With r2SCAN+SOC, we obtain for trigonal InB3N4(11-20) surface (P3m1, no. 156) (d_slab = 4.1 Å) a conduction band minimum below the vacuum level of 4.4 eV.
With HLE17, we obtain for cubic Ni2SiO4 (Fd-3m, no. 227) a computed widest DOS gap near the Fermi level E_F of 1.962 eV and a computed E_LUMO − E_HOMO of 1.962 eV.
Calculations on marcasite-type OsTe2(010) surface (d_slab = 12.8 Å) with HSEsol yield a conduction band minimum below the vacuum level of 4.8 eV.
With GGA-PBEsol, we obtain for a copper-for-gold substitution (site 2 of 3) in tetragonal Au6Si (P4/mmm, no. 123) (sublattice concentration 1/24) a ΔE_sub of 0.0 eV.
With HSE, we obtain for a (010) film of Mg5CdS6 (about 11 Å thick ({110} on the underlying cubic axes), with Se for the outermost S) a conduction band minimum below the vacuum level of 3.4 eV.
With GGA-PBEsol, we obtain for tetragonal YRhPO(100) surface (P4/nmm, no. 129) (d_slab = 11.7 Å) a N(E) within ~0.2 eV of E_F of 0.235 states/eV per atom.
Calculations on tetragonal BaAgGaGe2 (I-4m2, no. 119) with PET-MAD-S 1.6 (machine-learned potential) (remark: without LO-TO splitting) yield a highest phonon wavenumber at q = 0 (without LO–TO splitting) of 190 cm-1.
With v2-sregTM, we obtain for an antimony-for-vanadium substitution (site 1 of 3) in monoclinic V5S8 (C2/m, no. 12) (sublattice concentration 1/10) a N(E) within ~0.4 eV of E_F of 0.546 states/eV per atom, a spin polarisation near the Fermi level of 13.95 %, a net magnetic moment of the simulation cell (spin only) of 2.509 μB and a maximum site-projected spin moment of 1.737 μB.